r2SCAN run on Ag₃IrCl₂F₆ (space group #12) finished: field gradient Vzz (Ir) = 26.3 ×10²¹ V/m², field gradient's asymmetry (Ir) = 0.71, quadrupole coupling size (Ir) = 519 MHz, highest NQR line (Ir) = 281 MHz
r2SCAN run on HfZrFe2Ir2Al2 (space group P-4m2) finished: field gradient Vzz (Hf) = -0.02 ×10²¹ V/m², quadrupole coupling size (Hf) = 1.60 MHz, highest NQR line (Hf) = 0.343 MHz
r2SCAN run on RhAuIn₂ (space group #123) finished: field gradient Vzz (Au) = 4.89 ×10²¹ V/m², field gradient's asymmetry (Au) = 0.00, quadrupole coupling size (Au) = 64.7 MHz, highest NQR line (Au) = 32.3 MHz
r2SCAN run on BaPtGa₄ (space group #63) finished: field gradient Vzz (Pt) = -4.30 ×10²¹ V/m², field gradient's asymmetry (Pt) = 0.59